Calculated properties

tetragonal Ba3GeHfO7 in I4mm by PBEsol => electron effective mass 0.61 m₀
C2H12Ga2N2 in P21/c, at 2 GPa by r2SCAN+D3(BJ) (remark: doubtful) => electron effective mass 1.44 m₀
tetragonal HgS in I-4m2 by HSE06 => electron effective mass 0.04 m₀; vs experiment: HgS (sphalerite, F-43m): electron mass = 0.045 m_e
GaAsS4 in I-4 by r2SCAN => electron effective mass 0.85 m₀
triclinic C18H18Br2N2O2 in P-1 by LDA (remark: doubtful) => electron effective mass 2.56 m₀
trigonal Pb5Se3Te3Zn in P3m1 by r2SCAN => electron effective mass 0.20 m₀
trigonal Ag2CaS2 in P-3m1, at p = 20 GPa by HSE06 => electron effective mass 0.24 m₀
monoclinic AlPRb in C2/m, +1.6% axial strain in the [010] direction by TASK => electron effective mass 0.57 m₀
orthorhombic CO2 in Pbcn, at p = 6 GPa by EV93 (remark: doubtful) => electron effective mass 2.31 m₀
triclinic C14N2H6SeO in P1 by mTASK => electron effective mass 0.44 m₀
SnHBr3 in P63 by r2SCAN+D3(BJ) => electron effective mass 1.13 m₀
tetragonal MgO5Sr4 in I4/m by PBEsol (remark: doubtful) => electron effective mass 0.57 m₀
monoclinic Lu2Se7Si2 in C2/m by vdW-DF-C09 => electron effective mass 0.30 m₀
triclinic B4Li4SSe6Te in P1 by PBEsol => electron effective mass 0.43 m₀
tetragonal Al2LaO6Y in P4/mmm by PBEsol => electron effective mass 0.49 m₀
monoclinic benzene (C6H6) by mTASK (remark: doubtful) => electron effective mass 2.26 m₀
rhombohedral Cl6KNaSr2 in R3, +0.75% axial strain in the [11-20] direction by PBEsol+D3(BJ) => electron effective mass 0.43 m₀
hexagonal GeMgO6Sc2 in P-6m2 by optPBE-vdW => electron effective mass 0.66 m₀
hexagonal AsKSn in P6_3mc by LDA => electron effective mass 0.10 m₀
rhombohedral Al3In4P6Sb in R3m by PBEsol => electron effective mass 0.10 m₀
C5Cl3MnO5Sn in P21/c by r2SCAN => electron effective mass 1.90 m₀
β-NaFeO2-type MgN2Si by r2SCAN => electron effective mass 0.36 m₀
ZnCdGe2P2As2 in C2, +4.5% shear strain between [010] and [100] by HSE06 => electron effective mass 0.08 m₀
triclinic C18H10Se4 in P-1 by r2SCAN+D3(BJ) => electron effective mass 0.64 m₀
orthorhombic BaO3Ti by LDA => electron effective mass 0.67 m₀; vs experiment: BaO3Ti (P4mm): electron mass = 6.5 m_e (n-type)
trigonal Ga2In4SSe5 in P3m1, at p = 8 GPa by HSE06+D3 => electron effective mass 0.32 m₀
rhombohedral Cd6S2Se5Zn in R3m by PBEsol => electron effective mass 0.07 m₀
rhombohedral CaSbSe3 in R-3, at the lattice parameters of CaSbS3 by r2SCAN+D3(BJ) => electron effective mass 0.58 m₀
beta-GaS, -0.75% axial strain in the [11-20] direction by MS1 => electron effective mass 0.50 m₀
cubic HfNaNbO6Sr in F-43m by r2SCAN => electron effective mass 0.52 m₀
orthorhombic O5SiY2 in Pnma by PBEsol => electron effective mass 0.51 m₀
triclinic C18H18Cl2N2O2 in P-1, ε_biax = -1% in the (010) plane by r2SCAN+rVV10 => electron effective mass 3.20 m₀